Computed values

1. Mg<sub>2</sub>Cd<sub>3</sub>S<sub>4</sub>Se (No. 160): rev-vdW-DF2+U calculated lowest direct bandgap 1.067 eV
2. In<sub>2</sub>Al<sub>2</sub>P<sub>3</sub>As (No. 160): DFT (PBEsol) frequency of the lowest Γ-point optical mode (negative values denote imaginary frequencies) 41.03 1/cm
3. CaB2SiS6 (P1): WC (remark: doubtful: it includes the strain energy of another functional's geometry) formation energy per atom -0.85 eV atom⁻¹
4. Nb<sub>2</sub>W<sub>3</sub>Mo<sub>4</sub> (No. 164), +0.5% biaxial strain in the (0001) plane: DFT (PBEsol) mean density of states in a window of roughly ±0.2 eV centred on E<sub>F</sub> 0.506 states/eV per atom, E<sub>strained</sub> − E<sub>unstrained</sub> 1.072 meV atom⁻¹, average in-plane normal stress (+ tensile, − compressive) 1.972 GPa
5. B3 TiN: DFT (LDA) (remark: without LO-TO splitting) highest phonon wavenumber at q = 0 (without LO–TO splitting) 585 1/cm
6. VNb<sub>3</sub> (No. 225): hybrid DFT (HSE06) calculated band-gap energy 0.00 eV
7. Be<sub>4</sub>Te<sub>3</sub>Se (No. 38): DFT (PBEsol) frequency of the lowest Γ-point optical mode (negative values denote imaginary frequencies) 24.44 1/cm, mean high-frequency relative permittivity 6.912, directionally averaged long-wavelength refractive index 2.629
8. Sc<sub>6</sub>CoNi<sub>3</sub>Zn<sub>2</sub> (No. 107), +0.8% biaxial strain in the (001) plane: hybrid DFT (HSE06) calculated band-gap energy 0.00 eV